DFT results

m-ZrO2(-111)-supported W_5 cluster (bare support), most stable isomer not lying flat on the surface
functional: r²SCAN+rVV10
smallest W-W separation within the cluster: 2.35 Å
nearest-neighbor distance to a surface O atom: 2.02 Å
q_B(cluster): 0.97 e
total Hirshfeld spin moment of the cluster: 0.2 μB
cluster–substrate binding energy excluding the relaxation of the detached cluster (positive = bound): 8.27 eV